With N12, we obtain for GePb$_4$S$_4$Se in R3m a harmonic mean of the directional hole effective masses of 0.186 m₀.
Calculations on Cs$_2$MgSe$_4$Sn in I$\bar{4}$2m with WC yield a harmonic mean of the directional hole effective masses of 0.578 m₀.
Calculations on GeHfO$_8$Si$_2$ in P3 (+1.6% biaxial strain parallel to (0001), zero out-of-plane strain) with DFT-r2SCAN (remark: doubtful) yield a harmonic mean of the directional hole effective masses of 2.375 m₀.
Calculations on Rb3SiH7 in P4/mbm (on the lattice of K3SiH7) with DFT-PBEsol yield a harmonic mean of the directional hole effective masses of 0.717 m₀.
With mBJ, we obtain for SnSi4C5 in R3m a harmonic mean of the directional hole effective masses of 0.617 m₀.
Calculations on AlAsSe in P2$_1$/m with rev-vdW-DF2 yield a harmonic mean of the directional hole effective masses of 0.668 m₀, an isotropic shear modulus μ (Hill approximation) of 11.49 GPa, a VRH-averaged elastic modulus E of 29.06 GPa and a Poisson's ratio from the Hill-averaged bulk and shear moduli of 0.265.
Calculations on TlYbO2 in R-3m with DFT-r2SCAN (remark: doubtful) yield a harmonic mean of the directional hole effective masses of 0.600 m₀.
Calculations on As$_2$In$_3$NaSe$_2$ in P$\bar{4}$m2 (keeping the CuIn$_3$As$_2$Se$_2$ lattice) with DFT (LDA) yield a harmonic mean of the directional hole effective masses of 0.201 m₀.